Y2NBi (P4/nmm, #129), (100) facet, t_film = 4.5 Å; DFT-PBEsol; electron affinity 2.82 eV
PbLi2Na2Sb2 (R-3m, #166), (0001) facet, t_film = 8.4 Å; optB88-vdW; electron affinity 2.12 eV
MoZnO4, cadmium atom occupying a zinc lattice site (Cd_Zn) in a sheet, substitution level 1/6; DFT (LDA) (remark: doubtful); electron affinity 4.93 eV
SnAt2, indium atom occupying a tin lattice site (In_Sn) in a sheet, substitution level 1/12; DFT-PBEsol; electron affinity 4.66 eV
ScClI2 (C2/m), sheet, 1 layer; rVV10; electron affinity 4.27 eV
RuCa2H6 (Fm-3m, #225), (111) facet, t_film = 16.4 Å; DFT (LDA); electron affinity 1.95 eV
tetragonal YNbO4 (I41/a), (101) surface, 9.3 Å film; DFT-r2SCAN; electron affinity 1.66 eV
Zn2CdSe3 (P31m, #157), (10-10) facet, t_film = 6.1 Å; r²SCAN+D3(BJ)-ATM; electron affinity 3.59 eV
ZnCd3S3Te (Cm, #8), (010) facet, t_film = 6.2 Å; DFT-HSE06; electron affinity 3.53 eV
La2PAs (R-3m), (11-20) surface, 8.5 Å film; DFT-r2SCAN; electron affinity 3.05 eV
InLiSe2 (R-3m, #166), (10-10) facet, t_film = 5.6 Å; DFT (LDA); electron affinity 4.41 eV
SnHfS4 (C2/c, #15), 2D slab, 1L; WC; electron affinity 5.75 eV
Rb2PdF6 (Fm-3m), (111) surface, 19.8 Å film; rev-vdW-DF2; electron affinity 4.49 eV
Hg4TeSO8 (P2, #3), 2D slab, 1L; rev-vdW-DF2; electron affinity 5.09 eV
Si (C2/m, #12), (100) facet, 12.0 Å layer with hydrogen surface passivation; DFT-r2SCAN; electron affinity 3.60 eV
MgCd2O3 (Cmc21), (100) surface, 15.8 Å film; DFT-HSE06; electron affinity 4.17 eV
WCaBa2O6 (Fm-3m, #225), (110) facet, t_film = 5.9 Å; DFT-r2SCAN; electron affinity 1.93 eV
ordered In0.5Sc0.5N (Pmc21, #26), (010) facet, t_film = 6.1 Å; DFT-r2SCAN; electron affinity 3.86 eV
InScFr2Cl6 (Fm-3m, #225), (110) facet, t_film = 15.4 Å; DFT-PBEsol; electron affinity 3.17 eV
TiHf3S4Se4 (Pm, #6), 2D slab, 1L; HSE06+D3; electron affinity 5.14 eV
AlGa4N2P3 (R3m, #160), (11-20) facet, t_film = 3.6 Å; SCAN+rVV10; electron affinity 3.36 eV
Pt3SnS2Se6 (Pm, #6), 2D slab, number of layers: 2; r²SCAN+D3(BJ) (remark: doubtful); electron affinity 4.97 eV
CdS (R3m, #160), (11-20) facet, t_film = 10.3 Å; GAM; electron affinity 4.13 eV; vs experiment: CdS (P63mc): electron affinity 4.5 eV (n-type)
CsBr3 (Pnma, #62), (010) facet, t_film = 13.1 Å; DFT-r2SCAN; electron affinity 3.85 eV
GeSc2Te4 (I-4m2, #119), (100) facet, t_film = 5.8 Å; DFT (LDA); electron affinity 4.50 eV
GaInSe3 (P21/m, #11), 2D slab, 1L; GAM (remark: doubtful); electron affinity 4.48 eV
Bi2BaO6 (P-31m, #162), (10-11) facet, t_film = 7.4 Å; DFT (LDA); electron affinity 5.54 eV
Li3NbO4 (I4/mmm), (100) surface, 10.2 Å film; DFT-HSE06; electron affinity 4.20 eV
Ba2NH (P-3m1, #164), (11-20) facet, t_film = 5.8 Å; MS1; electron affinity 1.06 eV
RhVSb (F-43m, #216), (110) facet, t_film = 4.2 Å; DFT-PBEsol; electron affinity 4.48 eV
ordered K2.5Li0.5Sb (R-3m, #166), (10-10) facet, t_film = 5.1 Å; r²SCAN+D3(BJ); electron affinity 1.50 eV
SrH4N2 (I41/amd, #141), (110) facet, t_film = 9.6 Å; DFT (LDA); electron affinity 1.94 eV